Simulation summary

Calculations on MgY3C (Pm-3m) with r²SCAN yield a cell volume per atom of 24.9 Å3/atom. With SevenNet-l3i5 (machine-learned potential), we obtain for TaNbCr4 (F-43m) a formation energy of -0.14 eV atom⁻¹. With EAM (force field), we obtain for Co4Ag (R-3m) a cell volume per atom of 12.5 Å3/atom. With HSE06, we obtain for NaCl-type GaTe an electronic density of states near the Fermi level (within about 0.4 eV) of 0.376 states/eV per atom. Calculations on Fe3CuBi2Sb2Te4 (Pm) (superlattice with 1/1 periodicity) with HSE06 (remark: not the ground state) yield a theoretical bandgap of 0.00 eV. With HSE06, we obtain for Sc3Cu2 (P-3m1) an electronic density of states near the Fermi level (within about 0.4 eV) of 0.581 states/eV per atom. Calculations on HfNbSi2C4 (Pm) (superlattice with 2/2 periodicity) with HSE06 yield a theoretical bandgap of 0.00 eV. With PBEsol+SOC, we obtain for RbNdS2 (R-3m) a magnetic moment per atom of 0.74 μ_B/atom. Calculations on Na2ZnFeF6 (C2/m) (superlattice with 1/1 periodicity) with B3PW91 yield a theoretical bandgap of 3.34 eV. Calculations on LaYAg2 (Fm-3m) with PET-OMat-S (machine-learned potential) yield an aggregate compressional wave velocity V_P of 3.313 km s⁻¹, a transverse sound velocity v_t of the polycrystalline aggregate of 1.488 km s⁻¹ and a Debye temperature (elastic) of 168.1 K. With GGA-PBEsol, we obtain for Ta4CoNi (Cmme) (superlattice with 1/1 periodicity) a theoretical bandgap of 0.00 eV. With vdW-DF3-opt1, we obtain for HfZrAl3 (Cc) (superlattice with 2/2 periodicity) (remark: doubtful: it includes the strain energy of another functional's geometry) a formation energy of -0.48 eV atom⁻¹. With GGA-PBEsol, we obtain for CuBSeS (P-4) (superlattice with 2/2 periodicity) a bulk modulus B_0 of 113 GPa. Calculations on MgCdSe2 (I-42d) with HSE06 yield a theoretical bandgap of 2.53 eV. Calculations on HfSnTe4 (P3m1) (superlattice with 1/1 periodicity) with GGA-PBEsol yield a cell volume per atom of 30.5 Å3/atom. With PET-OMAD-S (machine-learned potential), we obtain for Hf4C (Pm-3m) a cell volume per atom of 18.4 Å3/atom. Calculations on a freestanding sheet of InSb2Se (bilayer, parallel stacking, Sb over Sb) with rVV10 (remark: doubtful) yield a work function Φ of 5.36 eV. With HSE06, we obtain for Rb2AlGaS4 (C2) (1 + 1 superlattice) a mean nearest-neighbour (NN) distance of aluminum for a coordination number of 4 of 2.255 Å and a mean nearest-neighbour (NN) distance of gallium for a coordination number of 4 of 2.282 Å. With GGA-PBEsol, we obtain for Zn4SSeTe2 (I-4) a cell volume per atom of 24.0 Å3/atom. With PET-MAD-S 1.6 (machine-learned potential), we obtain for Sc2Ag2Cu2InGa (P-4m2) (superlattice with 1/1 periodicity) a Hill shear modulus of 31.76 GPa, a modulus of elasticity (Hill average) of 85.33 GPa, a Poisson's ratio (Voigt–Reuss–Hill average) of 0.343, an aggregate compressional wave velocity V_P of 4.191 km s⁻¹, a transverse sound velocity v_t of the polycrystalline aggregate of 2.047 km s⁻¹ and a Debye temperature (elastic) of 266.8 K. With SCAN+rVV10, we obtain for CsZnP (P63/mmc) a cell volume per atom of 27.7 Å3/atom. Calculations on ZrPdPtGe2 (I-4m2) with BEEF-vdW yield a reflectance at 589 nm of 52.79 %, a real refractive index (589 nm) of 3.107, a k (589 nm) of 3.075, a real refractive index (193 nm) of 1.654 and a k (193 nm) of 2.276. Calculations on Ti4GeBCP (P-6m2) (superlattice with 2/2 periodicity) with PET-OMat-S (machine-learned potential) yield a single-crystal elastic constant C44 of 126.1 GPa, a Poisson's ratio (Voigt–Reuss–Hill average) of 0.234, an aggregate compressional wave velocity V_P of 7.549 km s⁻¹, a transverse sound velocity v_t of the polycrystalline aggregate of 4.448 km s⁻¹ and a Debye temperature (elastic) of 616.5 K. Calculations on TiCoSi (Pnma) with GGA-PBEsol yield a formation energy of -0.89 eV atom⁻¹. With LDA, we obtain for Y3ZrIr2Rh2 (P4/mmm) (superlattice with 4/4 periodicity) (remark: doubtful: differences from other cells or methods may come from unequal k-meshes, smearings or other settings) an electronic density of states near the Fermi level (within about 0.4 eV) of 0.497 states/eV per atom. With r²SCAN, we obtain for YGaSiGe (P4/mmm) (superlattice with 2/2 periodicity) an electronic density of states near the Fermi level (within about 0.4 eV) of 0.391 states/eV per atom. With r²SCAN, we obtain for CsRb2Au3As2 (R-3m) a formation energy of -0.61 eV atom⁻¹. Calculations on NaLiPbGeCl6 (R3) with rSCAN (remark: doubtful: it includes the strain energy of another functional's geometry) yield a formation energy of -1.48 eV atom⁻¹. Calculations on MnMoIr6 (P-3m1) (superlattice with 2/2 periodicity) with r²SCAN yield a density of 18.95 g/cm3, a mean nearest-neighbor separation of 2.688 Å, a lattice constant a of 5.479 Å, a c-axis lattice parameter of 8.792 Å, a mean nearest-neighbour (NN) distance of molybdenum for a coordination number of 12 of 2.719 Å and a mean nearest-neighbour (NN) distance of manganese for a coordination number of 12 of 2.731 Å. With r²SCAN, we obtain for Sr2VO3 (P-3m1) (remark: not the ground state) a CBM effective mass of 0.56 mₑ. Calculations on Rb4ZnCdPbSn (Cm) with HSE06 yield a density of 4.159 g/cm3, a mean nearest-neighbor separation of 3.295 Å, a lattice constant a of 8.672 Å, a unit-cell edge length b of 11.54 Å, a c-axis lattice parameter of 6.751 Å and a ∠(a, c) of the conventional cell of 90.94 °. Calculations on YSiGe (I-4m2) (superlattice with 1/1 periodicity) with r²SCAN yield an electronic density of states near the Fermi level (within about 0.4 eV) of 0.342 states/eV per atom.